Computed values

When Ba2LaIn2Sb4 in C2/m is calculated with r2SCAN+rVV10, the mean Bader basin volume V_Bader of Ba is 30.6 Å3, the mean Bader basin volume V_Bader of La is 24.4 Å3, the mean Bader basin volume V_Bader of In is 25.6 Å3 and the mean Bader basin volume V_Bader of Sb is 44.0 Å3.
When intermetallic RuPdZnSn in Pmmm is calculated with r2SCAN, the mean Bader basin volume V_Bader of Ru is 17.5 Å3, the mean Bader basin volume V_Bader of Pd is 17.0 Å3, the mean Bader basin volume V_Bader of Zn is 11.6 Å3 and the mean Bader basin volume V_Bader of Sn is 15.4 Å3.
When Sc6FeRh5 in Immm is calculated with r2SCAN, the mean Bader basin volume V_Bader of Sc is 10.2 Å3, the mean Bader basin volume V_Bader of Fe is 18.8 Å3 and the mean Bader basin volume V_Bader of Rh is 23.2 Å3.
We ran r2SCAN on zirconium nickel phosphide (ZrNi2P2) in I4/mmm and found that its mean Bader basin volume V_Bader of Zr is 13.3 Å3, its mean Bader basin volume V_Bader of Ni is 10.6 Å3 and its mean Bader basin volume V_Bader of P is 15.0 Å3.
We ran r2SCAN on Ba2Yb(BO3)2Cl in P2_1/m and found that its mean Bader basin volume V_Bader of Ba is 24.7 Å3, its mean Bader basin volume V_Bader of Yb is 12.0 Å3, its mean Bader basin volume V_Bader of B is 1.7 Å3, its mean Bader basin volume V_Bader of O is 15.3 Å3 and its mean Bader basin volume V_Bader of Cl is 32.4 Å3.
When intermetallic La4NiCu3 in Pm is calculated with r2SCAN, the mean Bader basin volume V_Bader of La is 25.7 Å3, the mean Bader basin volume V_Bader of Ni is 22.6 Å3 and the mean Bader basin volume V_Bader of Cu is 22.6 Å3.
We ran r2SCAN on rubidium nickel plutonium sulfide (Rb2Ni2PuS4) in C2/m and found that its mean Bader basin volume V_Bader of Rb is 27.1 Å3, its mean Bader basin volume V_Bader of Ni is 12.8 Å3, its mean Bader basin volume V_Bader of Pu is 19.3 Å3 and its mean Bader basin volume V_Bader of S is 27.8 Å3.
When MgHfPdZn in F-43m is calculated with r2SCAN, the mean Bader basin volume V_Bader of Mg is 5.6 Å3, the mean Bader basin volume V_Bader of Hf is 15.3 Å3, the mean Bader basin volume V_Bader of Pd is 26.5 Å3 and the mean Bader basin volume V_Bader of Zn is 20.4 Å3.
When copper nickel manganese oxide (CuNiMnO4) in Imma is calculated with r2SCAN+U, the mean Bader basin volume V_Bader of Cu is 11.1 Å3, the mean Bader basin volume V_Bader of Ni is 8.5 Å3, the mean Bader basin volume V_Bader of Mn is 6.6 Å3 and the mean Bader basin volume V_Bader of O is 11.2 Å3.
When ytterbium osmium germanide (Yb4Os7Ge6) in Im-3m is calculated with r2SCAN, the mean Bader basin volume V_Bader of Yb is 13.2 Å3, the mean Bader basin volume V_Bader of Os is 19.3 Å3 and the mean Bader basin volume V_Bader of Ge is 15.9 Å3.
We ran r2SCAN+rVV10 on barium bismuth magnesium selenide (Ba3Bi6MgSe13) in P2_1/m and found that its mean Bader basin volume V_Bader of Ba is 26.8 Å3, its mean Bader basin volume V_Bader of Bi is 24.3 Å3, its mean Bader basin volume V_Bader of Mg is 6.7 Å3 and its mean Bader basin volume V_Bader of Se is 33.6 Å3.
When VOI in Pmmn is calculated with r2SCAN+U+rVV10, the mean Bader basin volume V_Bader of V is 9.4 Å3, the mean Bader basin volume V_Bader of O is 12.6 Å3 and the mean Bader basin volume V_Bader of I is 40.1 Å3.
We ran r2SCAN on intermetallic Ag3Zn4Al4 in P-1 and found that its mean Bader basin volume V_Bader of Ag is 19.9 Å3, its mean Bader basin volume V_Bader of Zn is 15.5 Å3 and its mean Bader basin volume V_Bader of Al is 12.9 Å3.
We ran r2SCAN on garnet-type calcium scandium germanate and found that its mean Bader basin volume V_Bader of Ca is 11.5 Å3, its mean Bader basin volume V_Bader of Sc is 8.2 Å3, its mean Bader basin volume V_Bader of Ge is 7.9 Å3 and its mean Bader basin volume V_Bader of O is 14.2 Å3.
We ran r2SCAN on silver magnesium zinc fluoride (AgMgZnF6) in C2/c and found that its mean Bader basin volume V_Bader of Ag is 15.6 Å3, its mean Bader basin volume V_Bader of Mg is 4.4 Å3, its mean Bader basin volume V_Bader of Zn is 8.6 Å3 and its mean Bader basin volume V_Bader of F is 13.9 Å3.
When intermetallic SrCaGa4 in Immm is calculated with r2SCAN, the mean Bader basin volume V_Bader of Sr is 20.1 Å3, the mean Bader basin volume V_Bader of Ca is 15.9 Å3 and the mean Bader basin volume V_Bader of Ga is 27.5 Å3.
We ran r2SCAN on yttrium cobalt silicide (Y3Co7Si2) in R-3m and found that its mean Bader basin volume V_Bader of Y is 14.4 Å3, its mean Bader basin volume V_Bader of Co is 14.9 Å3 and its mean Bader basin volume V_Bader of Si is 13.6 Å3.
We ran r2SCAN on B33 ZrPd and found that its mean Bader basin volume V_Bader of Zr is 14.6 Å3 and its mean Bader basin volume V_Bader of Pd is 23.4 Å3.
When intermetallic Y2PtSn4 in Amm2 is calculated with r2SCAN, the mean Bader basin volume V_Bader of Y is 17.5 Å3, the mean Bader basin volume V_Bader of Pt is 26.6 Å3 and the mean Bader basin volume V_Bader of Sn is 28.5 Å3.
When strontium magnesium germanide (SrMg6Ge2) in P4/mmm is calculated with r2SCAN, the mean Bader basin volume V_Bader of Sr is 20.5 Å3, the mean Bader basin volume V_Bader of Mg is 17.1 Å3 and the mean Bader basin volume V_Bader of Ge is 42.4 Å3.
We ran r2SCAN on intermetallic Ba2Mg3In4 in Cmce and found that its mean Bader basin volume V_Bader of Ba is 30.3 Å3, its mean Bader basin volume V_Bader of Mg is 11.7 Å3 and its mean Bader basin volume V_Bader of In is 43.0 Å3.
We ran r2SCAN on La2Zn6Ga3 in P-62m and found that its mean Bader basin volume V_Bader of La is 23.1 Å3, its mean Bader basin volume V_Bader of Zn is 17.7 Å3 and its mean Bader basin volume V_Bader of Ga is 20.8 Å3.
We ran r2SCAN on Sr5Rh2Bi in I4/mcm and found that its mean Bader basin volume V_Bader of Sr is 23.8 Å3, its mean Bader basin volume V_Bader of Rh is 39.1 Å3 and its mean Bader basin volume V_Bader of Bi is 62.9 Å3.
We ran r2SCAN on intermetallic Ca2AgIn in Pmma and found that its mean Bader basin volume V_Bader of Ca is 15.4 Å3, its mean Bader basin volume V_Bader of Ag is 36.1 Å3 and its mean Bader basin volume V_Bader of In is 39.7 Å3.
When strontium nickel germanide (SrNiGe2) in Cmcm is calculated with r2SCAN, the mean Bader basin volume V_Bader of Sr is 18.0 Å3, the mean Bader basin volume V_Bader of Ni is 15.7 Å3 and the mean Bader basin volume V_Bader of Ge is 22.6 Å3.
When cesium nickel sulfide (CsNiS) in C2/m is calculated with r2SCAN+rVV10, the mean Bader basin volume V_Bader of Cs is 35.5 Å3, the mean Bader basin volume V_Bader of Ni is 14.9 Å3 and the mean Bader basin volume V_Bader of S is 27.6 Å3.
When intermetallic La2ScAg3Sn4 in P-4m2 is calculated with r2SCAN, the mean Bader basin volume V_Bader of La is 25.6 Å3, the mean Bader basin volume V_Bader of Sc is 13.3 Å3, the mean Bader basin volume V_Bader of Ag is 23.7 Å3 and the mean Bader basin volume V_Bader of Sn is 29.7 Å3.
We ran r2SCAN on intermetallic Sc2Co3Pt in R-3m and found that its mean Bader basin volume V_Bader of Sc is 10.8 Å3, its mean Bader basin volume V_Bader of Co is 14.5 Å3 and its mean Bader basin volume V_Bader of Pt is 23.2 Å3.
When intermetallic CaAuIn in P6_3/mmc is calculated with r2SCAN, the mean Bader basin volume V_Bader of Ca is 14.1 Å3, the mean Bader basin volume V_Bader of Au is 31.8 Å3 and the mean Bader basin volume V_Bader of In is 25.2 Å3.
We ran r2SCAN on intermetallic RhGaSn3 in C2/m and found that its mean Bader basin volume V_Bader of Rh is 20.4 Å3, its mean Bader basin volume V_Bader of Ga is 17.6 Å3 and its mean Bader basin volume V_Bader of Sn is 24.3 Å3.
When Fe4RuIr5 in P4/mmm is calculated with r2SCAN, the mean Bader basin volume V_Bader of Fe is 9.4 Å3, the mean Bader basin volume V_Bader of Ru is 12.9 Å3 and the mean Bader basin volume V_Bader of Ir is 16.6 Å3.
We ran r2SCAN+rVV10 on thallium titanium selenide (Tl4TiSe4) in P2_1/c and found that its mean Bader basin volume V_Bader of Tl is 30.6 Å3, its mean Bader basin volume V_Bader of Ti is 11.2 Å3 and its mean Bader basin volume V_Bader of Se is 34.7 Å3.